Simulation summary

Compound & Case & Method & Closest-contact distance between adsorbate C and surface S atoms not bonded to each other [Å] \\
\hline
hexafluorobutadiene adsorbed on a free monolayer of MoS2 & coverage 0.72 per nm², intact & r2SCAN+rVV10 & 3.45 \\